DFT results

wurtzite GaN [P63mc], P on N's site next to interstitial N, charge 0, spin 1/2, about Cs symmetry, nucleus: Ga with 3 N at 1.92 to 1.97 Å and 1 P at 2.18 Å, 2.18 Å from the atom with the most spin by r2SCAN on HSE06 geometries → ⁶⁹Ga quadrupolar coupling constant C_Q 16.8 MHz, spin-up minus spin-down electron count in the atom's Voronoi cell 0.010 electrons
monoclinic gallium oxide, Cd_Ga defect, charge +1, spin 1, on the Ga site with 6 O at a mean 2.00 Å, about Cs symmetry, nucleus: Ga with 4 O at 1.82 to 1.89 Å, 3.33 Å from the atom with the most spin by HSE06 hybrid DFT → ⁶⁹Ga quadrupolar coupling constant C_Q 22.0 MHz, electric field gradient asymmetry parameter 0.14, spin-up minus spin-down electron count in the atom's Voronoi cell -0.002 electrons, local s-channel spin population (PAW-sphere projection) -0.002 electrons, spin-up minus spin-down p occupation in the atom's PAW sphere -0.003 electrons, N_d↑ − N_d↓ in the atom's PAW sphere 0.002 electrons